Simulation summary

scalar-relativistic LDA predicts that an isolated pair of neutral Ag and Os atoms (lowest electronic state found, head-on collision, by centre-of-mass energy) (remark: not checked against measurements) has a distance of closest approach at 300 eV of 0.967 Å, a distance of closest approach at 1000 eV of 0.735 Å and a distance of closest approach at 3000 eV of 0.542 Å.
r2SCAN+rVV10 predicts that octafluorocyclobutane adsorbed on bare CoSi2(111), ending in a Si-Co-Si trilayer (undissociated, 0.91 molecules/nm²) has a deformation energy of the surface of 0.00 eV, a ΔE_def of the adsorbate of 0.00 eV, an interaction energy between the deformed adsorbate and the deformed surface of -0.33 eV and a nonlocal dispersion contribution to the adsorption energy of -0.28 eV.
r2SCAN+rVV10 predicts that MeSH adsorbed on amorphous Si3N4 with 4.3 NH2 and 4.3 NH per nm² (undissociated, 0.86 molecules/nm²) (remark: not checked against measurements; one small patch, and a learned potential made the glass; the surface is metastable, as it has a lower form) has an electronic adsorption energy ΔE_ads, exothermic negative of -0.61 eV.
PBE0-D3(BJ) predicts that the gas-phase reaction GaH2(OiPr) → GaH + iPrOH (remark: not checked against measurements) has a Δ‡H at 298 K (one step) of 223.2 kJ/mol and a single-step entropy of activation, ΔS‡, at 298 K and 1 bar of 9 J/(mol K).